cubic CoIrAl2 in Fm-3m by r2SCAN -> Co 3d orbital occupancy per atom 8.0, centroid of the occupied Co 3d PDOS (EF = 0) -1.87 eV, Ir 5d orbital occupancy per atom 8.3, centroid of the occupied Ir 5d PDOS (EF = 0) -3.64 eV, Al 3p orbital occupancy per atom 2.2, centroid of the occupied Al 3p PDOS (EF = 0) -4.71 eV
LiZnI3 in P-1 by r2SCAN+rVV10 -> Zn 3d orbital occupancy per atom 10, mean energy of the filled zinc 3d states measured from the valence band edge -6.29 eV, I 5p orbital occupancy per atom 5.6, mean energy of the filled iodine 5p states measured from the valence band edge -1.55 eV
tetragonal Zr5Co4Zn in P4/mmm by r2SCAN -> Zr 4d orbital occupancy per atom 3.3, centroid of the occupied Zr 4d PDOS (EF = 0) -2.18 eV, Co 3d orbital occupancy per atom 7.7, centroid of the occupied Co 3d PDOS (EF = 0) -2.42 eV, Zn 3d orbital occupancy per atom 9.9, centroid of the occupied Zn 3d PDOS (EF = 0) -7.21 eV
monoclinic Y6Ge3Se2S in C2/m by r2SCAN -> Y 4d orbital occupancy per atom 1.9, Ge 4s orbital occupancy per atom 1.4, centroid of the occupied Ge 4s PDOS (EF = 0) -7.83 eV, Ge 4p orbital occupancy per atom 3.3, centroid of the occupied Ge 4p PDOS (EF = 0) -1.38 eV, Se 4p orbital occupancy per atom 4.7
Pd2ZrTe3 in P21/m by r2SCAN+rVV10 -> Pd 4d orbital occupancy per atom 9.3, centroid of the occupied Pd 4d PDOS (EF = 0) -3.06 eV, Zr 4d orbital occupancy per atom 3.0, centroid of the occupied Zr 4d PDOS (EF = 0) -2.31 eV, Te 5s orbital occupancy per atom 1.8, centroid of the occupied Te 5s PDOS (EF = 0) -11.24 eV
monoclinic CuTe2I in P21/c by r2SCAN+rVV10 -> I 5p orbital occupancy per atom 5.4, mean energy of the filled iodine 5p states measured from the valence band edge -2.45 eV
orthorhombic YFe2AlC in Cmcm by r2SCAN -> Y 4d orbital occupancy per atom 2.1, Fe 3d orbital occupancy per atom 6.8, centroid of the occupied Fe 3d PDOS (EF = 0) -2.38 eV, Al 3p orbital occupancy per atom 2.4, centroid of the occupied Al 3p PDOS (EF = 0) -2.67 eV, C 2p orbital occupancy per atom 3.3
monoclinic La2Co2Al2C in C2/m by r2SCAN -> Al 3p orbital occupancy per atom 2.2, centroid of the occupied Al 3p PDOS (EF = 0) -2.12 eV, C 2p orbital occupancy per atom 3.1, centroid of the occupied C 2p PDOS (EF = 0) -3.73 eV